DFT results

Compound, Space group, Case, Method, Remark, Isotropic ⁸⁹Y hyperfine coupling a [MHz], Axial ⁸⁹Y hyperfine coupling b (A∥ = a + 2b) [MHz]
cubic Y2O3, "Ia-3, No. 206", "Va_Y-Va_O associate, charge -2, spin 1/2, on the Y site with 6 O at a mean 2.28 Å, about C1 symmetry, nucleus: Y with 5 O at 2.11 to 2.34 Å, 3.7 Å from the atom with the most spin", DD-PBE0 on HSE06 geometries, "hardly checked against measurements for such a metal; the orbital term is left out, and may be large; the isotropic part lacks core polarization", -31.4, -3.73